First-principles data

| compound | space group | system | method | calculated height of the onset of absorption above the band gap [eV] | refractive index at 589 nm | birefringence at 589 nm |
|---|---|---|---|---|---|---|
| RbBaTaS$_{4}$ | #62 | gap: HSE06, wavelength: 589, thickness: 500 | an independent-particle absorption spectrum (r2SCAN, shifted to HSE06's gap) | 0.03 | 2.28 | 0.035 |
| MnGa2S4 | I-4 | gap: HSE06, wavelength: 589, thickness: 500 | an independent-particle absorption spectrum (r2SCAN, shifted to HSE06's gap) | 0.04 | 2.38 | 0.022 |
| Rb$_{2}$MgSnTe$_{4}$ | #121 | gap: HSE06, wavelength: 589, thickness: 500 | an independent-particle absorption spectrum (r2SCAN, shifted to HSE06's gap) | 0.66 | 2.75 | 0.304 |
| CsCuO | #63 | gap: HSE06, wavelength: 589, thickness: 500 | an independent-particle absorption spectrum (r2SCAN, shifted to HSE06's gap) | 0.07 | 2.01 | 0.429 |
| Na$_{2}$CdS$_{2}$ | #156 | gap: HSE06, wavelength: 589, thickness: 500 | an independent-particle absorption spectrum (r2SCAN, shifted to HSE06's gap) | 0.11 | 2.36 | 0.080 |
| In$_{3}$AlO$_{6}$ | #148 | gap: HSE06, wavelength: 589, thickness: 500 | an independent-particle absorption spectrum (r2SCAN+rVV10, shifted to HSE06's gap) | 0.53 | 1.97 | 0.015 |
| ZnInPS | #160 | gap: HSE06, wavelength: 589, thickness: 500 | an independent-particle absorption spectrum (r2SCAN, shifted to HSE06's gap) | 0.15 | 2.88 | 0.061 |